With r2SCAN meta-GGA, we obtain for Fe1 Ru1 Sc1 Ti1 in No. 216 (remark: doubtful) a formation enthalpy of -0.3 eV atom⁻¹.

With DFT (PBEsol), we obtain for HgZnSSe in R3m a formation enthalpy of -0.4 eV atom⁻¹.

With WC, we obtain for C4 V3 in No. 71 (remark: doubtful: it includes the strain energy of another functional's geometry) a formation enthalpy of 0.3 eV atom⁻¹.

With MACE-MPA-0 (machine-learned potential), we obtain for Cd2 O6 P1 Y1 in No. 148 a formation enthalpy of -2.1 eV atom⁻¹.

Calculations on Ba1 Mg1 O1 Sr2 in No. 123 with DFT-LDA yield a formation enthalpy of -1.2 eV atom⁻¹.

With r2SCAN meta-GGA, we obtain for Cd1 P2 Sr2 in No. 156 a formation enthalpy of -1.0 eV atom⁻¹.

Calculations on C1 Sn3 in No. 156 with GAM yield a formation enthalpy of 0.6 eV atom⁻¹.

With PET-OMat-S (machine-learned potential), we obtain for HfTa3Nb4 in P4/mmm a formation enthalpy of 0.0 eV atom⁻¹.

Calculations on TaW2 in Cmmm with PET-OMat-S (machine-learned potential) yield a formation enthalpy of -0.1 eV atom⁻¹.

With DFT (PBEsol), we obtain for Al2 O4 Sr1 in No. 5 a formation enthalpy of -3.1 eV atom⁻¹. In experiments on Al2 O4 Sr1 (P21), the formation enthalpy is -2340.5 kJ/mol (298 K).

With SevenNet-0 (machine-learned potential), we obtain for Au2 In2 Mg1 Sr1 in No. 164 a formation enthalpy of -0.5 eV atom⁻¹.

With MS1, we obtain for Ga1 Pt2 Zn2 in No. 164 a formation enthalpy of -0.5 eV atom⁻¹.

Calculations on F1 N1 Pb1 Sn1 Sr6 in No. 216 with r2SCAN meta-GGA yield a formation enthalpy of -1.3 eV atom⁻¹.

Calculations on N4 Nb1 Ti3 in No. 139 with HSE06 hybrid DFT yield a formation enthalpy of -1.6 eV atom⁻¹.

Calculations on Cu1 Ru1 in No. 141 with DFT-LDA (remark: doubtful: it includes the strain energy of another functional's geometry) yield a formation enthalpy of 0.3 eV atom⁻¹.

With r2SCAN+SOC, we obtain for Au2 Rb2 Se4 Th1 in No. 12 a formation enthalpy of -1.2 eV atom⁻¹.

Calculations on Al2 Pt1 Ti1 in No. 123 with RPA@r2SCAN yield a formation enthalpy of -0.8 eV atom⁻¹.

With r2SCAN meta-GGA, we obtain for CdHgSe2 in P3m1 a formation enthalpy of -0.5 eV atom⁻¹.

Calculations on Bi1 K1 S2 in No. 164 with DFT (PBEsol) yield a formation enthalpy of -0.8 eV atom⁻¹.

With DFT (PBEsol), we obtain for I4 K2 Mg1 in No. 139 a formation enthalpy of -1.4 eV atom⁻¹.

With mBEEF, we obtain for As1 Ba1 Bi1 in No. 11 a formation enthalpy of -0.9 eV atom⁻¹.

With MACE-MPA-0 (machine-learned potential), we obtain for Zr2GaN in R3m a formation enthalpy of -1.1 eV atom⁻¹.

With PET-OMat-S (machine-learned potential), we obtain for Cu1 Mo1 Ni1 Ti3 in No. 139 a formation enthalpy of -0.2 eV atom⁻¹.

Calculations on Ag2 Cl6 Na1 Y1 in No. 148 with r2SCAN+SOC yield a formation enthalpy of -1.7 eV atom⁻¹.

With r2SCAN meta-GGA, we obtain for In4 P1 Sb3 in No. 115 a formation enthalpy of -0.2 eV atom⁻¹.

Calculations on Nb1 Pt8 Ta1 in No. 83 with HSE06 hybrid DFT yield a formation enthalpy of -0.7 eV atom⁻¹.

Calculations on Ag1 C2 Cs1 in No. 131 with vdW-DF2 yield a formation enthalpy of 0.0 eV atom⁻¹.

Calculations on Pd4Al3 in Immm with PET-OMAD-S (machine-learned potential) yield a formation enthalpy of -0.7 eV atom⁻¹.

Calculations on C1 S3 Sc4 in No. 65 with PET-MAD-S 1.6 (machine-learned potential) yield a formation enthalpy of -1.9 eV atom⁻¹.

With PET-OMat-S (machine-learned potential), we obtain for Ba1 Sr3 Zn2 in No. 99 a formation enthalpy of -0.1 eV atom⁻¹.

Calculations on Ti4 Zn1 in No. 139 with optB86b-vdW (remark: doubtful: it includes the strain energy of another functional's geometry) yield a formation enthalpy of -0.1 eV atom⁻¹.

With MS-B86bl, we obtain for Ta8AlGaGe2 in P422 a formation enthalpy of -0.3 eV atom⁻¹.